Calculated properties

According to DFT (r2SCAN), Ba3Al4O9 [P-1, #2] (absolute temperature 300 K) has a frequency at 50% cumulative lattice thermal conductivity for 100 nm grains of 49 1/cm and a frequency at 90% cumulative lattice thermal conductivity for 100 nm grains of 326 1/cm.

According to r2SCAN+rVV10 and r2SCAN, Cs2Hg3I8·H2O [Cm, #8] has a maximum longitudinal piezoelectric stress coefficient of 0.13 C/m², a maximum d33 over all directions of 8.7 pC/N, a maximum shear piezoelectric coefficient d of 20.2 pC/N, an unsigned hydrostatic piezo coefficient dh of 3.5 pC/N, a piezoelectric voltage constant g33 maximized over crystal orientation of 125 mV m/N and a maximum thickness-mode electromechanical coupling coefficient k_t² of 1.3 %.